Simulation summary

Zn2SiO4-V (Imma) was studied in HISS, where its calculated largest spacing between adjacent energy levels near the Fermi level equals 5.429 eV and its calculated energy gap between occupied and unoccupied states equals 5.429 eV. In experiments on Zn2SiO4 (willemite, R-3), the band gap is 5.4 eV.

the rhombohedral GST124(10-11) surface (R-3m) (3.7 Å film) was studied in DFT (PBEsol), where its specific surface energy equals 0.43 J/m².

the monoclinic Ba4SiCl4(1 1 0) surface (C2/m) (13.2 Å film) was studied in hybrid DFT (HSE06), where its calculated smallest valence-to-conduction band gap at the same k-point equals 1.097 eV.

Within hybrid DFT (HSE06), neutral antisite Y on the Sc sublattice (Y_Sc) in hexagonal YScB4 (P6/mmm) (24-atom cell) is found to have an electronic density of states near the Fermi level (within about 0.4 eV) of 0.237 states/eV per atom.